[r²SCAN+rVV10] ordered Cs0.5Na1.5U2MoO10 [P-1]: net magnetic moment μ = 0.00 μB per atom
[r²SCAN+rVV10] Nb3Rh [Pm-3n]: net magnetic moment μ = 0.00 μB per atom
[r2SCAN meta-GGA] LaCu5 [Cmcm]: net magnetic moment μ = 0.00 μB per atom
[r2SCAN meta-GGA] LaYO2Br2 [P4mm]: net magnetic moment μ = 0.00 μB per atom
[r2SCAN meta-GGA] Cs20K6Si6O25 [R3]: net magnetic moment μ = 0.00 μB per atom
[r²SCAN+rVV10] MgZn2F6 [P-31m]: net magnetic moment μ = 0.00 μB per atom
[r2SCAN meta-GGA] Lu2Cu7 [C2/m]: net magnetic moment μ = 0.00 μB per atom
[DFT (PBE)] BaY3In4 [P4/mmm]: net magnetic moment μ = 0.00 μB per atom